Calculated properties

Crystal	Method	Remark	Result
Al3Sc(111) on N-ended TaN(11−21) (ε-TaN structure)	r2SCAN+rVV10	this method failed its lab check	work of separation 2.47 J/m²; work of adhesion (at most twice the metal's surface energy) 2.47 J/m²; contact angle 50 degrees
LaPd₃/diamond(111) Schottky contact	r²SCAN	-	interface energy 3.60 J/m²
Ta₂Se₃(10-1) on a Cd₂GeAs₄(001) substrate	r2SCAN+rVV10	this method failed a lab check: work of separation	work of separation 0.34 J/m²
Au(001)/Pt₂Si(112) interface	r2SCAN+rVV10	-	work of separation 2.56 J/m²; work of adhesion (at most twice the metal's surface energy) 2.56 J/m²; contact angle 33 degrees; spacing 2.20 Å